Relaxed structures from a DFT study of a recoiling As atom in AlAs (F-43m); bonded to 4 Al, 144-atom cell at 0 K, 33° from pointing at a bonded neighbour, on a line that passes 0.6 Å from the As atom 4.0 Å ahead

They can include metastable forms, forms that only their symmetry keeps from distorting, and reference structures, such as a clean host or a free molecule. Many lattices were held, and may come from another functional. Learned potentials proposed many of the starting structures, and made any amorphous part.

A supercell after a recoil (72 Al and 72 As atoms), relaxed in r2SCAN:
144
Lattice="11.3525 -8.5144 -8.5144 11.3525 -8.5144 8.5144 -11.3525 -8.5144 8.5144" pbc="T T T"
Al 8.481 -8.675 -5.793
As 7.066 -10.097 -4.375
As 12.773 -10.132 -4.378
Al 14.22 -11.578 -3.018
Al 8.471 -11.524 -2.951
Al 5.663 -8.64 -2.96
Al 11.346 -8.704 -2.947
As 4.624 -5.284 -2.415
As 12.813 -12.96 -1.573
As 7.044 -12.94 -1.544
As 4.245 -10.062 -1.538
As 9.946 -10.145 -1.547
As 7.164 -7.306 -1.51
As 4.626 -3.563 -0.697
Al 5.66 -5.805 -0.197
Al 2.84 -14.366 -0.113
Al 8.477 -14.359 -0.146
Al 14.183 -14.37 -0.106
Al 5.649 -11.501 -0.124
Al 11.374 -11.536 -0.141
Al 8.559 -8.718 -0.122
Al 2.826 -8.636 -0.122
Al 2.582 -2.782 0.087
As -1.419 -12.935 1.241
As 1.387 -15.763 1.298
As 7.07 -15.786 1.284
As 12.734 -15.79 1.277
As 18.421 -15.763 1.296
As 15.597 -12.952 1.313
As 4.245 -12.933 1.301
As 9.899 -12.937 1.25
As 1.422 -10.086 1.279
As 7.081 -10.092 1.288
As 12.771 -10.124 1.3
As -1.44 -7.263 1.305
As 4.244 -7.169 1.293
As -1.461 -1.577 1.301
As 1.356 -4.421 1.388
As 4.177 -18.478 1.46
Al 14.145 -17.304 2.602
Al 8.471 -17.222 2.692
Al 11.271 -14.379 2.67
Al -0.032 -14.348 2.703
Al 5.671 -14.35 2.711
Al -2.784 -11.506 2.679
Al 2.818 -11.515 2.712
Al 8.497 -11.515 2.698
Al 14.175 -11.549 2.734
Al 5.645 -8.655 2.671
Al 11.36 -8.692 2.72
Al 0.036 -8.646 2.696
Al -2.872 -5.852 2.72
Al -0.079 -2.997 2.75
Al 2.788 -17.078 2.828
Al 17.02 -14.349 2.758
Al 2.928 -5.714 2.796
As 15.554 -15.929 3.975
As 7.043 -18.66 4.134
As 12.748 -18.633 4.126
As -1.411 -15.799 4.126
As 9.883 -15.807 4.123
As -4.175 -12.903 4.095
As 1.389 -12.931 4.128
As 7.095 -12.937 4.13
As 12.648 -12.936 4.08
As -1.386 -10.061 4.107
As 4.247 -10.087 4.114
As 9.894 -10.081 4.122
As -4.28 -7.275 4.134
As 1.465 -7.203 4.125
As 7.045 -7.229 4.108
As 4.256 -15.711 4.191
As -1.469 -4.431 4.157
Al 13.935 -14.586 5.314
Al 8.491 -20.057 5.546
Al 11.286 -17.243 5.541
Al -2.834 -14.374 5.545
Al -0.031 -11.515 5.548
Al 5.662 -11.516 5.534
Al 2.813 -8.691 5.54
Al 8.473 -8.659 5.547
Al -2.793 -8.645 5.539
Al 0.001 -5.83 5.54
Al 5.61 -5.833 5.519
Al 14.194 -20.02 5.55
Al 5.662 -17.194 5.55
Al 8.495 -14.37 5.553
Al 2.807 -14.327 5.572
Al -5.673 -11.567 5.59
Al 11.283 -11.519 5.555
Al -5.706 -5.864 5.553
As 7.017 -21.442 6.936
As 4.251 -18.653 6.931
As -4.188 -10.063 6.929
As 4.224 -7.255 6.948
As 12.797 -21.454 6.972
As 9.888 -18.647 6.974
As 1.404 -15.782 6.973
As 7.082 -15.788 6.974
As 12.667 -15.825 6.978
As -1.434 -12.943 6.978
As 4.253 -12.941 6.963
As 9.902 -12.944 6.987
As 1.396 -10.104 6.961
As 7.078 -10.098 6.958
As 12.655 -10.047 6.962
As -7.109 -7.294 6.99
As -1.408 -7.226 6.962
Al 8.463 -22.864 8.372
Al 5.648 -20.033 8.411
Al 11.365 -20.034 8.368
Al 2.813 -17.224 8.373
Al 8.494 -17.204 8.398
Al -0.019 -14.362 8.394
Al 5.654 -14.374 8.393
Al 11.322 -14.357 8.409
Al -2.855 -11.51 8.395
Al 2.816 -11.547 8.355
Al 8.482 -11.518 8.394
Al -5.678 -8.732 8.387
Al -0.031 -8.683 8.373
Al 5.675 -8.674 8.376
Al 11.274 -8.639 8.397
As 4.254 -10.154 9.734
As 7.081 -18.621 9.815
As -1.406 -15.797 9.825
As 4.243 -15.814 9.805
As 1.41 -12.95 9.804
As 7.072 -12.947 9.806
As -1.428 -10.108 9.813
As -4.213 -13.005 9.853
Al -5.685 -11.519 11.147
Al 2.826 -14.375 11.223
Al -0.013 -11.535 11.227
Al 5.66 -11.523 11.225
Al 5.646 -17.234 11.256
Al -2.784 -14.364 11.263
As 4.241 -12.945 12.642
As 4.236 -18.667 12.687
As 1.423 -15.793 12.659
As -1.398 -12.946 12.681
Al 2.83 -17.223 14.085
Al 0.021 -14.36 14.082
As -1.466 -15.741 15.47

A supercell after a recoil (72 Al and 72 As atoms), relaxed in r2SCAN:
144
Lattice="11.3525 -8.5144 -8.5144 11.3525 -8.5144 8.5144 -11.3525 -8.5144 8.5144" pbc="T T T"
Al 8.45 -8.659 -5.677
As 12.723 -10.07 -4.423
As 7.042 -10.11 -4.333
Al 14.002 -11.833 -3.331
Al 8.472 -11.531 -2.913
Al 5.644 -8.664 -2.9
Al 11.341 -8.685 -2.939
As 3.854 -3.571 -2.421
As 7.037 -12.953 -1.53
As 12.808 -12.957 -1.541
As 4.223 -10.103 -1.521
As 9.947 -10.136 -1.543
As 7.152 -7.313 -1.514
As 3.857 -5.293 -0.704
Al 14.244 -14.49 -0.203
Al 2.843 -3.06 -0.17
Al 2.853 -14.365 -0.128
Al 8.474 -14.369 -0.128
Al 5.647 -11.52 -0.098
Al 11.396 -11.529 -0.141
Al 8.551 -8.737 -0.101
Al 2.828 -8.63 -0.115
Al 5.884 -6.061 0.159
As 12.934 -10.084 1.123
As 9.912 -12.941 1.239
As 1.422 -15.76 1.312
As 7.062 -15.802 1.302
As 12.744 -15.767 1.294
As 18.389 -15.76 1.288
As 4.238 -12.954 1.323
As -1.397 -12.933 1.272
As 15.566 -12.947 1.265
As 1.412 -10.09 1.281
As 7.075 -10.114 1.308
As -1.439 -7.271 1.294
As 1.332 -4.401 1.294
As -1.491 -1.538 1.267
As 4.272 -7.413 1.477
Al 11.44 -8.718 2.589
Al 2.869 -17.233 2.665
Al 14.14 -17.18 2.732
Al 5.65 -14.4 2.735
Al 11.26 -14.381 2.676
Al -0.006 -14.343 2.719
Al -2.784 -11.494 2.686
Al 2.824 -11.5 2.715
Al 8.514 -11.536 2.673
Al 14.171 -11.508 2.712
Al 0.012 -8.668 2.713
Al -2.837 -5.854 2.717
Al 2.866 -5.79 2.744
Al 8.363 -17.255 2.809
Al 16.91 -14.256 2.822
Al -0.032 -3.083 2.769
Al 5.762 -8.715 2.871
As 9.992 -10.126 4.047
As 12.735 -18.627 4.134
As -1.417 -15.764 4.149
As 9.861 -15.818 4.11
As 12.687 -12.988 4.063
As -4.169 -12.943 4.089
As 1.392 -12.913 4.128
As 7.09 -12.949 4.127
As -1.411 -10.081 4.132
As 1.423 -7.261 4.131
As -4.261 -7.249 4.129
As 4.225 -15.826 4.166
As 15.581 -15.773 4.178
As 4.213 -10.103 4.185
As 4.386 -4.595 4.243
As -1.479 -4.426 4.179
As 6.893 -18.629 4.284
As 6.961 -7.135 4.26
Al -5.459 -11.275 5.331
Al 8.483 -8.638 5.274
Al 14.179 -20.027 5.539
Al 11.259 -17.244 5.542
Al 2.8 -14.359 5.514
Al 8.457 -14.421 5.54
Al 5.562 -11.608 5.481
Al 11.337 -11.544 5.514
Al -5.706 -5.856 5.545
Al 8.369 -20.086 5.634
Al -2.83 -14.36 5.598
Al 14.149 -14.323 5.594
Al -0.019 -11.512 5.565
Al -2.803 -8.642 5.552
Al 2.843 -8.628 5.646
Al 0.014 -5.859 5.551
Al 5.358 -17.295 5.841
As 6.844 -21.604 6.793
As 4.365 -7.141 6.802
As 12.671 -15.836 6.921
As 9.91 -12.984 6.929
As 7.082 -10.088 6.931
As 12.775 -21.463 6.976
As 9.871 -18.663 6.955
As 1.46 -15.815 6.953
As 7.023 -15.816 6.976
As -1.399 -12.958 6.989
As 4.217 -12.943 6.988
As -4.166 -10.063 6.988
As 1.37 -10.094 6.991
As 12.695 -10.091 6.977
As -7.109 -7.29 6.963
As -1.413 -7.239 6.988
Al 3.15 -17.291 8.052
Al 8.396 -22.631 8.325
Al 8.485 -11.633 8.348
Al 5.412 -8.638 8.322
Al 8.426 -8.619 8.337
Al 11.351 -20.008 8.368
Al 8.517 -17.191 8.36
Al 0.021 -14.407 8.388
Al 11.332 -14.387 8.38
Al 5.682 -14.332 8.377
Al -2.827 -11.56 8.426
Al 2.781 -11.514 8.4
Al -5.688 -8.713 8.377
Al -0.045 -8.695 8.439
Al 11.401 -8.611 8.358
Al 5.977 -20.294 8.566
As 4.222 -15.744 9.693
As 7.103 -18.566 9.816
As -1.402 -15.797 9.804
As 1.379 -12.948 9.817
As 7.077 -12.931 9.836
As -7.087 -10.16 9.767
As 4.214 -10.119 9.844
As -4.192 -12.934 9.917
As -1.492 -10.098 9.873
Al 5.666 -17.061 11.123
Al 2.811 -14.381 11.192
Al -0.052 -11.536 11.248
Al 5.644 -11.522 11.247
Al -2.861 -14.469 11.31
Al -5.775 -11.591 11.294
As 4.285 -18.467 12.48
As 1.411 -15.815 12.632
As 4.227 -12.963 12.633
As -1.49 -12.933 12.681
Al 0.052 -14.277 13.969
Al 2.838 -17.237 14.058
As -1.501 -15.72 15.463
